According to r2SCAN on r2SCAN+rVV10 geometries, a surface Mo atom (bonded to O and 10 Mo, and to O of the adsorbate; 1.1 Å below the adsorbate-free surface's top heavy atom) beside the adsorbed product of the step MeOH → OMe* + H* (MeOH dissociates at a bond to H) on Mo(110) surface with a 1/2 ML (2×1) oxygen overlayer in threefold sites (coverage 0.89 × 10¹⁴ cm⁻²) (remark: the product may have lower forms) has a Bader charge of Mo (ground state) of 0.62 e and a Bader charge of Mo (with the core hole, counting its charge) of 0.17 e.